DFT results

Q: What does PBEsol give for Sr/Ge co-doped rocksalt AlN with 8.33% Sr and 8.33% Ge on the cation sites (stress-free, one quasi-random Al40Sr4Ge4N48 cell) (remark: the same calculation in r2SCAN+rVV10 missed its lab check)?
A: The energy relative to the wurtzite phase is 356.4 meV per formula unit.

Task: estimate the r²SCAN result for zinc blende GaN co-doped with 25% Mg and 25% Ge on the cation sites (stress-free, one quasi-random Ga24Mg12Ge12N48 cell) (remark: not checked against measurements).
Answer: energy relative to the wurtzite phase 24.4 meV per formula unit

Q: What does r²SCAN give for h-BN-like ZnO with 8.33% Al and 4.17% compensating vacancies on the cation sublattice, constrained to be planar (stress-free, one quasi-random Zn42Al4O48 cell) (remark: not checked against measurements)?
A: The energy relative to the wurtzite phase is 93.4 meV per formula unit.

Task: estimate the r2SCAN+rVV10 result for zinc blende ZnO co-doped with 4.17% Li and 4.17% Y on the cation sites (stress-free, one quasi-random Zn44Li2Y2O48 cell) (remark: not checked against measurements).
Answer: energy relative to the wurtzite phase 30.7 meV per formula unit

Task: estimate the r²SCAN result for Be-Si co-doped h-BN-like GaN (8.33% Be, 8.33% Si of cation sites), constrained to be planar (stress-free, one quasi-random Ga40Be4Si4N48 cell) (remark: not checked against measurements).
Answer: energy relative to the wurtzite phase 462.7 meV per formula unit

Q: What does r²SCAN give for rock salt AlN with Be on 8.33% of the cation sites and Hf on 8.33% of the cation sites (stress-free, one quasi-random Al40Be4Hf4N48 cell) (remark: the same calculation in r2SCAN+rVV10 missed its lab check)?
A: The energy relative to the wurtzite phase is 303.7 meV per formula unit.

Task: estimate the r²SCAN result for zinc blende Zn0.67Mg0.33O doped with 4.17% Sr on the cation sites (stress-free, one quasi-random Zn30Mg16Sr2O48 cell) (remark: not checked against measurements).
Answer: energy relative to the wurtzite phase 29.2 meV per formula unit

Q: What does LDA give for Sr-Ge co-doped h-BN-like AlN (4.17% Sr, 4.17% Ge of cation sites), constrained to be planar (stress-free, one quasi-random Al44Sr2Ge2N48 cell) (remark: not checked against measurements)?
A: The energy relative to the wurtzite phase is 239.2 meV per formula unit.

Task: estimate the PBEsol result for h-BN-like bulk Al0.75Sc0.25N (layers kept flat) with 8.33% cation-site Be and 8.33% anion-site O substitution (stress-free, one quasi-random Al32Sc12Be4N44O4 cell) (remark: not checked against measurements).
Answer: energy relative to the wurtzite phase 82.8 meV per formula unit

Task: estimate the r²SCAN result for zinc blende AlN with Sr on 4.17% of the cation sites and Ti on 4.17% of the cation sites (stress-free, one quasi-random Al44Sr2Ti2N48 cell) (remark: not checked against measurements).
Answer: energy relative to the wurtzite phase 71.2 meV per formula unit

Task: estimate the LDA result for zinc blende GaN with Be on 12.5% of the cation sites and Sn on 12.5% of the cation sites (stress-free, one quasi-random Ga36Be6Sn6N48 cell) (remark: not checked against measurements).
Answer: energy relative to the wurtzite phase -17.5 meV per formula unit

Task: estimate the HSE06 on r2SCAN+rVV10 geometries result for layered hexagonal (held flat) AlN with Li on 8.33% of the cation sites and P on 8.33% of the cation sites (stress-free, one quasi-random Al40Li4P4N48 cell) (remark: not checked against measurements).
Answer: energy relative to the wurtzite phase 152.2 meV per formula unit

Q: What does r2SCAN+rVV10 give for Be-Zr co-doped h-BN-like GaN (25% Be, 25% Zr of cation sites), constrained to be planar (stress-free, one quasi-random Ga24Be12Zr12N48 cell) (remark: not checked against measurements)?
A: The energy relative to the wurtzite phase is 221.6 meV per formula unit.

Q: What does LDA give for Zn-Sn co-doped h-BN-like AlN (8.33% Zn, 8.33% Sn of cation sites), constrained to be planar (stress-free, one quasi-random Al40Zn4Sn4N48 cell) (remark: not checked against measurements)?
A: The energy relative to the wurtzite phase is 231.8 meV per formula unit.

Task: estimate the LDA result for Ca-Sn co-doped h-BN-like GaN (16.7% Ca, 16.7% Sn of cation sites), constrained to be planar (stress-free, one quasi-random Ga32Ca8Sn8N48 cell) (remark: not checked against measurements).
Answer: energy relative to the wurtzite phase 300.9 meV per formula unit

Q: What does r2SCAN+rVV10 give for Be/Ti co-doped rocksalt GaN with 16.7% Be and 16.7% Ti on the cation sites (stress-free, one quasi-random Ga32Be8Ti8N48 cell) (remark: this method missed its lab check)?
A: The energy relative to the wurtzite phase is 614.8 meV per formula unit.

Q: What does LDA give for zinc blende GaN co-doped with 4.17% Sr and 4.17% Hf on the cation sites (stress-free, one quasi-random Ga44Sr2Hf2N48 cell) (remark: not checked against measurements)?
A: The energy relative to the wurtzite phase is 33.4 meV per formula unit.

Q: What does r²SCAN give for zinc blende ZnS doped with 4.17% Mg on the cation sites (stress-free, one quasi-random Zn46Mg2S48 cell) (remark: not checked against measurements)?
A: The energy relative to the wurtzite phase is -4.5 meV per formula unit.

Q: What does r²SCAN give for zinc blende AlN co-doped with 12.5% Ga and 12.5% Gd on the cation sites (stress-free, one quasi-random Al36Ga6Gd6N48 cell) (remark: not checked against measurements)?
A: The energy relative to the wurtzite phase is 41.4 meV per formula unit.

Q: What does r²SCAN give for zinc blende AlN co-doped with 16.7% In and 16.7% Gd on the cation sites (stress-free, one quasi-random Al32In8Gd8N48 cell) (remark: not checked against measurements)?
A: The energy relative to the wurtzite phase is 42.2 meV per formula unit.

Task: estimate the PBEsol result for rs-GaN with 8.33 cation% Fe (stress-free, one quasi-random Ga44Fe4N48 cell) (remark: the same calculation in r2SCAN+rVV10 missed its lab check; a structure wasn't relaxed in its final electronic state; an electronic state is unsure).
Answer: energy relative to the wurtzite phase 775.8 meV per formula unit

Task: estimate the LDA result for layered hexagonal (held flat) ZnO with Sn on 4.17% of the cation sites and compensating vacancies on 4.17% of the cation sites (stress-free, one quasi-random Zn44Sn2O48 cell) (remark: not checked against measurements).
Answer: energy relative to the wurtzite phase 73.9 meV per formula unit

Q: What does r2SCAN+rVV10 give for ZnO in the NaCl (B1) structure with 12.5% gallium on the metal sites and compensating metal vacancies on 6.25% of them (stress-free, one quasi-random Zn39Ga6O48 cell) (remark: this method missed its lab check)?
A: The energy relative to the wurtzite phase is 68.3 meV per formula unit.

Task: estimate the r2SCAN+rVV10 result for rock salt GaN with Be on 4.17% of the cation sites and Ti on 4.17% of the cation sites (stress-free, one quasi-random Ga44Be2Ti2N48 cell) (remark: this method missed its lab check).
Answer: energy relative to the wurtzite phase 823.5 meV per formula unit

Task: estimate the HSE06 on r2SCAN+rVV10 geometries result for Ca/Ge co-doped rocksalt AlN with 16.7% Ca and 16.7% Ge on the cation sites (stress-free, one quasi-random Al32Ca8Ge8N48 cell) (remark: the same calculation in r2SCAN+rVV10 missed its lab check).
Answer: energy relative to the wurtzite phase 444.3 meV per formula unit

Task: estimate the LDA result for Zn0.67Mg0.33O in the NaCl (B1) structure with 8.33% lanthanum on the metal sites and compensating metal vacancies on 4.17% of them (stress-free, one quasi-random Zn26Mg16La4O48 cell) (remark: the same calculation in r2SCAN+rVV10 missed its lab check; a harder search found a lower structure).
Answer: energy relative to the wurtzite phase 46.3 meV per formula unit

Q: What does LDA give for layered hexagonal (held flat) AlN with Sr on 8.33% of the cation sites and Sn on 8.33% of the cation sites (stress-free, one quasi-random Al40Sr4Sn4N48 cell) (remark: not checked against measurements)?
A: The energy relative to the wurtzite phase is 265.4 meV per formula unit.

Q: What does r2SCAN+rVV10 give for layered hexagonal (held flat) GaN with Cr on 4.17% of the cation sites (stress-free, one quasi-random Ga46Cr2N48 cell) (remark: not checked against measurements)?
A: The energy relative to the wurtzite phase is 446.1 meV per formula unit.

Task: estimate the r²SCAN result for Ga-La co-doped h-BN-like AlN (12.5% Ga, 12.5% La of cation sites), constrained to be planar (stress-free, one quasi-random Al36Ga6La6N48 cell) (remark: not checked against measurements).
Answer: energy relative to the wurtzite phase 314.8 meV per formula unit

Q: What does LDA give for layered hexagonal GaN alloyed with Dy (4.17% of the cation sublattice), flat layers imposed (stress-free, one quasi-random Ga46Dy2N48 cell) (remark: not checked against measurements)?
A: The energy relative to the wurtzite phase is 450.0 meV per formula unit.

Task: estimate the r2SCAN+rVV10 result for rock salt AlN with In on 4.17% of the cation sites and Y on 4.17% of the cation sites (stress-free, one quasi-random Al44In2Y2N48 cell) (remark: this method missed its lab check).
Answer: energy relative to the wurtzite phase 366.2 meV per formula unit

Q: What does r²SCAN give for zinc blende Al0.75Sc0.25N with Ca on 8.33% of the cation sites and Hf on 8.33% of the cation sites (stress-free, one quasi-random Al28Sc12Hf4Ca4N48 cell) (remark: not checked against measurements)?
A: The energy relative to the wurtzite phase is 125.9 meV per formula unit.